Simulation summary

α-aluminum(III) oxide, nearest-neighbor C_Al–Si_Al pair, most favourable atomic arrangement for each defect charge / HSE (remark: the supercell may bias an open shell's anisotropy; not checked against measurements) / formation energy shift per percent of tensile biaxial (001) strain, q = +1, at EF = EV: 350 meV/% / strain coefficient of the formation energy for uniaxial stress along [100], tension positive, charge state q = +1, EF = VBM: 123 meV/%